Calculations on Ta2CdC (P63/mmc) with r²SCAN+rVV10 yield an E_form of -0.41 eV atom⁻¹.
Calculations on NaLuO2 (C2/c) with DFT-r2SCAN yield an E_form of -3.06 eV atom⁻¹.
Calculations on MgHg2 (Pnma) with DFT-r2SCAN yield an E_form of -0.12 eV atom⁻¹. In experiments on MgHg2 (I4/mmm), the formation enthalpy is -60.5 kJ/mol, or -0.209 eV/atom (298 K, Knudsen effusion mass spectrometry).
With DFT-r2SCAN, we obtain for KClF6 (R-3m) an E_form of -1.27 eV atom⁻¹.
Calculations on Rh3CuSn2 (P-3m1) with DFT-r2SCAN yield an E_form of -0.36 eV atom⁻¹.
With DFT-r2SCAN, we obtain for Ni2SbTe2 (P63/mmc) an E_form of -0.27 eV atom⁻¹.
Calculations on Cs5GdO4 (P-1) with DFT-r2SCAN yield an E_form of -1.79 eV atom⁻¹.
Calculations on ScPd2Bi (Fm-3m) with DFT-r2SCAN yield an E_form of -0.68 eV atom⁻¹.
Calculations on Gd5Ni3 (P-1) with DFT-r2SCAN yield an E_form of -0.20 eV atom⁻¹.
Calculations on CaNi3 (R-3m) with DFT-r2SCAN yield an E_form of -0.12 eV atom⁻¹.
Calculations on MgMo2CN2 (P63/mmc) with DFT-r2SCAN yield an E_form of -0.76 eV atom⁻¹.
Calculations on TlAl(SO4)2 (P-3) with DFT-r2SCAN yield an E_form of -1.86 eV atom⁻¹.